Simulation summary

When neutral H at an interstitial site ($\mathrm{H_{i}}$) in cubic perovskite CsF$_3$V (30-site supercell) is calculated with DFT-PBEsol, the total spin magnetic moment of the cell is 1 μB and the max. atomic spin moment m$_s$ is 2.361 μB.